DFT results

formula; system; functional; remark; result
clean (0001) facet of α-phase Al2O3; ordered monolayer of the thiol C8H18S (R-SH → RS* + H*, R = octyl, H* on a surface anion); BEEF-vdW on rev-vdW-DF2 geometries; "not checked against measurements; a small difference, which magnifies errors"; "ΔE per added molecule (2.56 → 3.41 molecules/nm², ΔE < 0 favorable) -1.6 eV; ΔE per added molecule (3.41 → 5.11 molecules/nm², ΔE < 0 favorable) -1.4 eV"
a-HfO2 with a surface OH coverage of 6.7 per nm²; inhibitor layer of trimethoxy(propyl)silane (bound by Si(nPr)(OMe)3 + H* → SiC5H13O2* + CH4O), 1.19 nm² cell; HSE06-D3(BJ)//r2SCAN+rVV10; "r2SCAN+rVV10 missed its lab check on layers' densities and losses; one patch of a glass that a learned potential made"; "reaction energy per added molecule from 0 to 0.8 per nm² -1.19 eV; reaction energy per added molecule from 0.8 to 1.7 per nm² -1.20 eV; reaction energy per added molecule from 1.7 to 2.5 per nm² -0.63 eV; reaction energy per added molecule from 2.5 to 3.3 per nm² 0.25 eV"